G0W0@ωB97X-D3(BJ)//ωB97X-D3(BJ) gives gaseous SnCl3(NiPr2) (name: trichloro(diisopropylamido)tin) (remark: not checked against measurements) a binding energy of occupied level 20 counted down from the HOMO, degenerate levels counted once of 18.8 eV, a binding energy of occupied level 21 counted down from the HOMO, degenerate levels counted once of 20.3 eV, a binding energy of occupied level 22 counted down from the HOMO, degenerate levels counted once of 22.7 eV, a binding energy of occupied level 23 counted down from the HOMO, degenerate levels counted once of 23.5 eV, a binding energy of occupied level 24 counted down from the HOMO, degenerate levels counted once of 24.7 eV and a binding energy of occupied level 25 counted down from the HOMO, degenerate levels counted once of 24.9 eV.